Simulation summary

r²SCAN predicts that ScMgZr2 in Pmm2 has an electric field gradient V_zz at Sc of -1.25 ×10²¹ V/m², a scandium electric field gradient (EFG) asymmetry parameter of 0.86, a magnitude of the Sc quadrupole coupling constant of 6.65 MHz, a frequency of the uppermost Sc NQR line of 1.31 MHz, an electric field gradient V_zz at Mg of 1.59 ×10²¹ V/m² and a magnesium electric field gradient (EFG) asymmetry parameter of 0.45.
r²SCAN gives Mg3Ir4Sn in Pmmm a closest Mg–Ir contact distance of 2.65 Å and a closest Ir–Sn contact distance of 2.70 Å.
r²SCAN predicts that Ba3Sr6Ca in P21/m has a saturation magnetization of 0.003 T.
r²SCAN gives Ca3Zn3Si in C2/m an electric field gradient V_zz at Si of -1.08 ×10²¹ V/m² and a silicon electric field gradient (EFG) asymmetry parameter of 0.41.
r2SCAN+rVV10 predicts that Tl3Bi3ZrTe8 in R-3m has a mean net atomic charge of Tl from Bader analysis of 0.47 e, a mean net atomic charge of Bi from Bader analysis of 0.84 e, a mean net atomic charge of Zr from Bader analysis of 1.84 e and a mean net atomic charge of Te from Bader analysis of -0.72 e.
r²SCAN predicts that La2Ir3CuGe4 in P-4m2 has a density of states at the Fermi energy of 0.51 per eV per atom.
r2SCAN+rVV10 predicts that PbMgCdBr6 in P-31c has a closest Mg–Br contact distance of 2.67 Å, a closest Cd–Br contact distance of 2.76 Å and a closest Pb–Br contact distance of 3.03 Å.
HSE predicts that CsCuFe2Cl8 in C2/m has a maximum absolute site-projected moment within Fe spheres of 3.91 Bohr magnetons and a maximum absolute site-projected moment within Cl spheres of 0.15 Bohr magnetons.
r²SCAN predicts that LaPt2ZnGa in I-4m2 has a bare Drude plasma energy of 5.40 eV, a minimum unscreened ħω_p over polarizations of 4.33 eV, a lowest plasmon frequency of 13.19 eV, a −ε_1/ε_2 at 633 nm of 0.88, an α_s (opaque sample) of 36 % and a visible transmittance T_vis at a film thickness of 10 nm of 46 %.
r²SCAN gives ThCd2Sn in P4/mmm an absorptive part of the interband relative permittivity at 3 eV of 8.4 and an absorptive part of the interband relative permittivity at 5 eV of 11.
r2SCAN+rVV10 gives Tl2In3I5 in C2/m an elastic shear modulus of 6.4 GPa, a modulus of elasticity in tension of 17.2 GPa, a Poisson's ratio σ of 0.34, a mass density of 5.58 g/cm3, a bulk modulus under hydrostatic loading of 17.9 GPa and an elastic anisotropy index Aᵁ of 11.
r²SCAN predicts that Hf7Zr3 in Immm has a density of states at the Fermi energy of 1.05 per eV per atom.